triclinic FeKH4P4O14 (P-1) by r2SCAN+rVV10 -> volume 11.2 Å³/atom
tetragonal pentaniobium trisilicide (Nb5Si3) (I4/mcm), (310) surface plane by GGA-PBEsol -> surface energy 2.70 J/m2
monoclinic PdEr3Ge3 (C2/m) by r²SCAN -> energy of the cheapest swap of two unlike atoms 1.37 eV
monoclinic cadmium thiogermanate (Cd4GeS6) (Cc) by r2SCAN+rVV10 -> shear modulus 19 GPa, Young's modulus 51 GPa
triclinic Sr3Ca4Co4GeP8O32 (P1) by r2SCAN+U -> energy of formation -2.71 eV/atom
orthorhombic HgMg2S3 (Fdd2) by r2SCAN, without spin-orbit coupling, over all directions -> mean electron mass 0.28 m_e
rhombohedral Ni3Se8 (R-3) by r²SCAN -> energy of formation -0.23 eV/atom
LaPd2Pt3 (P6/mmm) by revTPSS -> net moment 0.00 μB/atom
rhombohedral WTa6 (R-3) by GGA-PBEsol -> volume 17.3 Å³/atom
orthorhombic Ti2GeO6 (Ibam) by HSE06 with spin-orbit coupling -> excess of the least direct gap over the band gap by HSE06 with spin-orbit coupling 0.00 eV, narrowing of HSE06's band gap by spin-orbit coupling 0.00 eV
monoclinic Cu8CaBa15O24 (C2) by r2SCAN+U -> net moment 0.00 μB/atom
rhombohedral SnGa2CdO6 (R3) by HSE -> computed band gap 3.18 eV
ilmenite-type zinc metatitanate by rev-vdW-DF2 -> energy of formation -2.55 eV/atom; vs experimental value: formation enthalpy -309.1 kcal/mol (298 K)
Ba4O3(OH)2 (P-3m1) by r²SCAN -> shear modulus 14 GPa, Young's modulus 38 GPa
cubic UZnBa2O6(110) slab (Fm-3m) by the study of adsorption in HSE06 (starting from r2SCAN's structures) -> adsorption energy of OH by HSE06 1.09 eV
Co8AlO4(PO4)3F4 (P1) by r2SCAN+U -> density 4.31 g/cm³, energy above competing phases 79 meV/atom
monoclinic InLiSi2O6 (C2/c) by HSE -> energy of formation -2.52 eV/atom
triclinic RhZn3Hg8Se12 (P1) by r2SCAN+rVV10 -> energy of formation -0.33 eV/atom
orthorhombic Sc4AsS2(130) slab (Cmcm) by r²SCAN -> adsorption energy of whole H2 in r2SCAN -0.29 eV
tetragonal Sr3GeO5 (P4/ncc) by DD-r2SCANH with spin-orbit coupling -> computed band gap 6.14 eV
orthorhombic InMg7Bi16O48 (Fmmm) by r²SCAN -> density 7.87 g/cm³, energy above competing phases 13 meV/atom, cohesive energy 3.97 eV/atom, states at Fermi level 0.03 per eV per atom
tetragonal Hf4CN (I41md) by GGA-PBEsol -> energy of formation -1.01 eV/atom
tetragonal Ga2SiTe (I-42d) by r2SCAN's bands and phonons, by Fröhlich's formula -> Fröhlich coupling α of the more strongly coupled carrier, with r2SCAN's phonons 0.2
orthorhombic NiCoB (Fmmm) by r2SCAN+rVV10 -> bulk modulus 271 GPa